crystal, space group, system, method, remark, result
Y4Ag2InGa, R-3m, "(11-20) surface, 12.8 Å film", LDA, doubtful: it includes the strain energy of another functional's geometry, surface energy 1.2 J m-2
Co3Mo3Nb, "P-6m2, No. 187", -, RPA@r²SCAN, -, formation enthalpy 0.0 eV atom⁻¹
In3Rh2La3, "P-62m, No. 189", -, r2SCAN, -, elastic modulus C33 89.49 GPa; elastic modulus C44 34.24 GPa; ν_VRH 0.344; polycrystalline longitudinal sound velocity 3.640 km s⁻¹; v_t (polycrystal) 1.774 km s⁻¹; Debye temperature from elastic constants 201.2 K
IrGe2, "Fm-3m, No. 225", "(110) facet, 16.7 Å film", r²SCAN+SOC, doubtful: it includes the strain energy of another functional's geometry, surface energy 1.1 J m-2